Calculated properties

Ag2Se2SiTe2Zn (C2, No. 5), +2% [100] uniaxial strain, lateral dimensions fixed | r²SCAN | average nearest-neighbour interatomic distance: 2.490 Å | d_min(Ag–first shell): 2.682 Å | longest Ag–X distance (X = first-shell neighbor): 2.779 Å
bismuth tungsten oxide (C2/m, No. 12), -2% equibiaxial strain in (100) | PET-OMAD-S (machine-learned potential) | energy difference ΔE with respect to the unstrained lattice: 9.093 meV atom⁻¹ | average of the two in-plane principal stresses (tension taken as positive): -5.351 GPa